* AcAs (Fm-3m, #225): r2SCAN+rVV10 energy of formation -1.8 eV/atom
* SbSn5Y8 (I-4, #82): r2SCAN energy of formation -0.9 eV/atom
* SrPd3P2 (C2/m): r2SCAN permittivity at 633 nm (ε1) -4.8, permittivity at 633 nm (ε2) 9.3
* Ca2Ir2MgSn3 (Cm, #8): r2SCAN states at the Fermi level per eV per atom of its element (Ca 3d) 0.29, states at the Fermi level per eV per atom of its element (Ir 5d) 0.43, states at the Fermi level per eV per atom of its element (Sn 5s) 0.038, states at the Fermi level per eV per atom of its element (Sn 5p) 0.40